Calculated properties

* BiIn₂GaS₆ in P2₁/m: r2SCAN calculated energy band gap 2.2 eV
* TaNb₂ in Cmmm, neutral Ta-on-Nb antisite (next to 8 Nb), supercell of 24 atoms, under tantalum-rich conditions: HSE06 (remark: doubtful: it includes the strain energy of another functional's geometry) formation enthalpy 0.0 eV
* W₂N₃ (ditungsten trinitride), C-on-N substitution (3-fold site) in a sheet, sublattice concentration 1/21: LDA (remark: doubtful) workfunction 7.2 eV
* Mo₂Zn, film, in (101̄0) orientation,, ~12 Å thick ({211} of the parent cubic lattice): LDA (VWN) density of states N(E) averaged over approximately EF ± 0.2 eV 0.750 states/eV per atom